Calculated properties

Task: estimate the binary-encounter-Bethe (BEB) theory on G0W0 levels//ωB97X-D3(BJ) result for gaseous SiMe3(OtBu) (name: (tert-butoxy)trimethylsilane) (remark: not checked against measurements).
Answer: Maxwellian electron-impact ionization rate coefficient at T<sub>e</sub> = 2 eV 4.3e-16 m³/s, Maxwellian electron-impact ionization rate coefficient at T<sub>e</sub> = 3 eV 4.2e-15 m³/s, Maxwellian electron-impact ionization rate coefficient at T<sub>e</sub> = 5 eV 3.1e-14 m³/s and Maxwellian electron-impact ionization rate coefficient at T<sub>e</sub> = 10 eV 1.7e-13 m³/s

Task: estimate the LAK ΔSCF on r²SCAN geometries result for an O atom (neighbours Zn at 1.87 Å (which has 4 O), Ga at 1.91 Å (3 O), Zn at 2.00 Å (4 O), Zn at 2.14 Å (5 O); 2.58 Å from the defect) at an O vacancy holding one H (charge -1; as H on metal; the missing O was bonded to 1 Ga and 3 Zn; nearest metals Zn at 1.7 Å, Ga at 1.9 Å, Zn at 1.9 Å, Zn at 2.0 Å and Zn at 3.5 Å) in amorphous gallium-zinc oxide (1:2 Ga:Zn) (remark: not checked against measurements; a learned potential made the glass; it may ionize in a larger cell; metals trap two of the electrons, and in HSE06 such forms are almost never as stable as charge +1; without the cell's charged background, about 0.2 eV higher per unit of positive charge).
Answer: O 1s chemical shift in binding energy, referenced to the average of all O sites in the defect-free film -0.51 eV

Q: What does ωB97X-D3(BJ) give for the gas-phase reaction MoCp2 + Si(OH)(CH3)(OSiH3)2 → MoH(OSi(CH3)(OSiH3)2)Cp2 (second reactant: a molecular model of a silanol beside a methyl; surface modeled: a low-k organosilicate)?
A: The Mo partial charge in the first reactant (Hirshfeld scheme) is 0.36 e, the H–O bond length (reacting bond, second reactant) is 0.96 angstrom and the MBO(H–O) for the reacting bond in the second reactant is 0.93.

Task: estimate the ωB97M-V/SMD//B3LYP-D4 result for aqueous OH⁻ attack on the Si-H bond of Si(SiH<sub>3</sub>)<sub>2</sub>F-H, a cluster model of silicon, in the presence of N(CH<sub>3</sub>)<sub>4</sub>⁺ (3 further explicit waters, etchant at 1 mol/L, its parts already together, associative path) (remark: this method missed its lab check).
Answer: relative Gibbs energy of the intermediate adduct (25 °C, separated reactants taken as zero) -27.6 kJ/mol, G(TS2) − G(separated reactants) for Si–H cleavage with 2 H transfers at 25 °C 25.5 kJ/mol and relative Gibbs energy of the post-reaction complex (25 °C, separated reactants as zero) -99.2 kJ/mol

Q: What does r²SCAN-D4//ωB97X-D3(BJ) give for the entrance-channel complex of the protolysis IrCl(CO)3(g) + (CH3)2NNH2(g) → Ir(CH3N(CH3)NH)(CO)3(g) + HCl(g) (2S+1 = 1) (remark: not checked against measurements)?
A: The relative enthalpy at 298 K (vs. separated reactants) is -47.1 kJ/mol.

Task: estimate the hybrid DFT (HSE06) result for a substitutional carbon impurity at the silicon site paired with a substitutional hafnium impurity at the silicon site in β-Si<sub>3</sub>N<sub>4</sub> (space group P6<sub>3</sub>/m) (net spin 0 μB at charge -2 and 1 μB at charge -3) (remark: it has rearranged away from the named sites; such values missed their lab check).
Answer: lattice relaxation energy in charge state -2, starting from the relaxed structure of charge state -3 0.90 eV, electron–phonon coupling strength (Huang–Rhys factor) in charge state -2, from the geometry of charge state -3 13, effective mode energy in charge state -2, one-dimensional -2/-3 configuration coordinate 60 meV, lattice relaxation energy in charge state -3, starting from the relaxed structure of charge state -2 0.83 eV, electron–phonon coupling strength (Huang–Rhys factor) in charge state -3, from the geometry of charge state -2 12 and effective mode energy in charge state -3, one-dimensional -2/-3 configuration coordinate 59 meV

Task: estimate the harmonic transition-state theory on r²SCAN+rVV10//rev-vdW-DF2 result for the reaction Cu(Cp)* + O* → Cu(cyclo[CCHCHCHCH])* + OH* on Cu(111) (remark: the same calculation in rev-vdW-DF2 missed its lab check on barriers; an adsorbate's ring lies on the surface, and has nearly left its metal).
Answer: log10 of the reverse reaction rate per site in s⁻¹ at unit coverages and 300 °C 4.6

Q: What does r²SCAN+rVV10 give for wurtzite-structure ZnO containing 8.33 at.% lithium and 8.33 at.% yttrium relative to total cations (stress-free, one quasi-random Zn40Li4Y4O48 cell, single domain)?
A: The frozen-ion piezoelectric stress coefficient e33 is -0.58 C m⁻², the internal-strain contribution to the piezoelectric constant e33 is 2.27 C m⁻² and the clamped-ion C33 is 280 GPa.

Task: estimate the DFT (r2SCAN) result for CoAl (space group Pm-3m) (under a constant hydrostatic pressure of 4 GPa, in tension along [111], other stresses relaxed, stress and strain counted from the hydrostatic state) (remark: run without spin, though a magnetic state lies lower at the highest stress).
Answer: separation of the cobalt–aluminum neighbours most extended by the load at 12.5% applied tensile strain 2.730 angstrom, separation of the cobalt–aluminum neighbours most extended by the load at 15% applied tensile strain 2.790 angstrom, separation of the cobalt–aluminum neighbours most extended by the load at 17.5% applied tensile strain 2.851 angstrom, separation of the cobalt–aluminum neighbours most extended by the load at 20% applied tensile strain 2.912 angstrom, separation of the cobalt–aluminum neighbours most extended by the load at 22.5% applied tensile strain 2.972 angstrom and separation of the cobalt–aluminum neighbours most extended by the load at 25% applied tensile strain 3.033 angstrom

Q: What does ωB97M-V//ωB97X-D3(BJ) give for the initial complex formed between SiHCl(OH)<sub>2</sub> and H<sub>2</sub>O in the gas phase before protolytic cleavage to SiH(OH)<sub>3</sub> and HCl (singlet) (remark: not checked against measurements)?
A: The relative enthalpy at 298 K (vs. separated reactants) is -28.0 kJ/mol.

Task: estimate the B2GP-PLYP-D3(BJ)//ωB97X-D3(BJ) result for the gas-phase dissociative electron attachment e⁻ + Cu(MeCp)2 → Cu(MeCp)⁻ + MeCp (remark: not checked against measurements).
Answer: E<sub>th</sub> (thermochemical, 0 K) 0.90 eV

Task: estimate the DFT (r2SCAN) result for an O atom (bonded to 1 Ga and 2 Zn; 3.22 Å from the defect) at interstitial H (charge +1; as a hydroxyl; nearest metals Ga at 2.5 Å, Zn at 2.6 Å, In at 3.0 Å, Zn at 3.0 Å and Zn at 3.1 Å) in amorphous 1:3:6 indium-gallium-zinc oxide (remark: not checked against measurements; a learned potential made the glass; without the cell's charged background, about 0.2 eV higher per unit of positive charge; with the core hole its sign may differ).
Answer: initial-state chemical shift of the O 1s binding energy from its mean in the defect-free film 0.16 eV and initial-state oxygen 1s core-electron binding energy minus that of the same atom without the defect 0.11 eV

Task: estimate the optB86b-vdW on r²SCAN geometries result for aluminum vacancy hopping in OsAl (space group Pm-3m) (self-diffusion, rich limits set by the pure elements or spontaneous vacancies, ignoring other compounds) (remark: the same calculation in r2SCAN missed its lab check; diffusion in real samples may be far faster).
Answer: activation energy for diffusion including vacancy formation in the osmium-rich limit 5.75 eV and activation energy for diffusion including vacancy formation in the aluminum-rich limit 6.48 eV

Q: What does DFT (r2SCAN) give for P substituting for Mo at the coincidence interface of tetragonal MoSi2(110) with TiN(001) (one solute atom per 1.06 nm², matched at 6:12 surface cells, rotated by 1.7°, TiN strained by 2.7% and -3.8%) (remark: not checked against measurements; an idealized interface, with no sites tried inside the TiN)?
A: The free-surface segregation energy E<sub>seg</sub>^FS (solute on the TiN fracture surface, referenced to a substitutional site in bulk MoSi<sub>2</sub>, negative if bound) is -4.37 eV.

Q: What does HSE06 at r²SCAN's lattice give for a substitutional gallium impurity at the silicon site paired with oxygen at an interstitial site in 4H-SiC (4H polytype, charge 0, Cs symmetry, local vibrational mode: the 2nd highest of 2, mostly of atoms other than the defect's O)?
A: The harmonic frequency is 1022 cm-1.

Task: estimate the r²SCAN ΔSCF on r²SCAN+rVV10 geometries result for an N atom (in C6H17HfN2O; bonded to 2 C and Hf; one of 2 alike) of the adsorbed product of the step O-Hf(NEtMe)3* + H2O → O-Hf(NEtMe)2(OH)* + HNEtMe (earlier: Hf(NEtMe)4 binds at O-H and loses NEtMe as HNEtMe) on amorphous HfO2 with 6.7 OH per nm² (coverage 0.84 per nm²) (remark: not checked against measurements; one small patch, and a learned potential made the glass; the product may have lower forms).
Answer: ΔBE(N 1s) relative to N bonded to 2 C and 1 Hf in Hf(NEtMe)4(g) -1.06 eV, N 1s initial-state shift vs. N bonded to 2 C and Hf in TEMAHf vapor -0.26 eV and N 1s final-state shift vs. N bonded to 2 C and Hf in TEMAHf vapor -0.80 eV